Calculated properties

compound & symmetry & system & theory & calculated E$_{gap}$ [eV] \\
\hline
BaSrO2 & P4/mmm & (110) surface, 10.9 Å film & HSE06@PBE & 3.28 \\
CrGe$_{2}$SeS$_{2}$ & Immm, No. 71 & - & SCAN & 0.00 \\